SrSc$_2$In$_3$ (P4/mmm) | TM (remark: doubtful: it includes the strain energy of another functional's geometry) | formation energy: -0.45 eV per atom
NaAg2TiF7 (Cm) | GGA-PBEsol | formation energy: -2.36 eV per atom